We ran HSE03 on a tin-on-silicon substitution in nickel monosilicide (space group Pmmn) (1 of 16 replaced) (remark: doubtful: the cells may differ in a second way, such as a distortion that only some of them made, so their differences needn't come from the stated change) and found that its near-Fermi-level density of states (DOS, window half-width ≈ 0.4 eV) is 0.242 states/eV per atom. When Ti2W2Ru6CoNi5 (space group I-42m) is calculated with DFT (r2SCAN), the near-Fermi-level density of states (DOS, window half-width ≈ 0.4 eV) is 0.840 states/eV per atom and the TiWRu3Co3–TiWRu3Ni3 mixing energy (P-4m2 endmembers as reference) is -0.220 meV/atom. When neutral gallium on the yttrium site in YGa3 (space group Pm-3m) (32 atoms/cell) is calculated with DFT (r2SCAN) (remark: doubtful), the near-Fermi-level density of states (DOS, window half-width ≈ 0.4 eV) is 0.354 states/eV per atom. When an indium-on-magnesium substitution in MgRhSb (space group F-43m) (1 of 8 replaced) is calculated with AM05, the near-Fermi-level density of states (DOS, window half-width ≈ 0.4 eV) is 0.581 states/eV per atom. When a neutral molybdenum vacancy in Hf2Mo3Si (space group P63/mmc) (36 atoms/cell) is calculated with hybrid DFT (HSE06), the near-Fermi-level density of states (DOS, window half-width ≈ 0.4 eV) is 0.578 states/eV per atom. When a molybdenum-on-tungsten substitution (site 1 of 2) in W2VSnS8 (space group Cm) (1 of 4 replaced) is calculated with DFT (LDA), the near-Fermi-level density of states (DOS, window half-width ≈ 0.4 eV) is 0.481 states/eV per atom. When ZrS (space group P4/nmm) is calculated with rMS-RPBEl, the near-Fermi-level density of states (DOS, window half-width ≈ 0.4 eV) is 0.601 states/eV per atom. When a carbon-on-nitrogen substitution (next to 1 Al) in In3AlN3P (space group P3m1) (1 of 12 replaced) is calculated with optPBE-vdW, the near-Fermi-level density of states (DOS, window half-width ≈ 0.4 eV) is 0.078 states/eV per atom. We ran WC on C substituting for O in RuO2 (space group Pa-3) (1 in 16) and found that its near-Fermi-level density of states (DOS, window half-width ≈ 0.4 eV) is 0.554 states/eV per atom. We ran DFT (r2SCAN) on a copper-on-iridium substitution (next to 8 Ir and 4 Ru) in RuIr3 (space group P4/mmm) (1 of 24 replaced) and found that its near-Fermi-level density of states (DOS, window half-width ≈ 0.4 eV) is 0.894 states/eV per atom. When a neutral tellurium vacancy (site 3 of 3) in Hf2Zr2S5Te3 (space group P1) (24 atoms/cell) is calculated with DFT (LDA), the near-Fermi-level density of states (DOS, window half-width ≈ 0.4 eV) is 0.345 states/eV per atom. When F substituting for N (next to 2 Ta, 3 Ti and 1 Zr) in ZrTi2TaN4 (space group P2/m) (1 in 16) is calculated with DFT-PBEsol, the near-Fermi-level density of states (DOS, window half-width ≈ 0.4 eV) is 0.387 states/eV per atom. We ran DFT (r2SCAN) on Ta4CoP (space group P4/mcc) and found that its near-Fermi-level density of states (DOS, window half-width ≈ 0.4 eV) is 0.645 states/eV per atom. We ran MS-B86bl on neutral lanthanum on the aluminum site (site 1 of 3) in La2AgCu3Al4 (space group P-4m2) (30 atoms/cell) and found that its near-Fermi-level density of states (DOS, window half-width ≈ 0.4 eV) is 0.607 states/eV per atom. When neutral zinc on the palladium site in SrPdZnGe2 (space group I-4m2) (25 atoms/cell) is calculated with DFT (r2SCAN), the near-Fermi-level density of states (DOS, window half-width ≈ 0.4 eV) is 0.295 states/eV per atom. When TiVPd4 (space group C2/m) is calculated with WC, the near-Fermi-level density of states (DOS, window half-width ≈ 0.4 eV) is 0.861 states/eV per atom.